Q: What does HSE06+SOC give for Ga0.5Al0.5N/In0.3125Al0.5Ga0.1875N, (0001) orientation, at the in-plane lattice constant of GaN (remark: the electron barrier from the first layer into the second missed its lab check)?
A: The calculated E_g(second layer) is 2.870 eV.

Q: What does HSE06+SOC give for Al0.625Ga0.375N/In0.1875Al0.8125N on GaN(0001) (remark: the electron barrier from the first layer into the second missed its lab check)?
A: The calculated E_g(second layer) is 3.908 eV.

Q: What does HSE06+SOC give for Mg0.5Hg0.5S/GaSb0.375P0.625, (110) orientation, at the in-plane lattice constant of GaAs?
A: The calculated E_g(second layer) is 1.362 eV.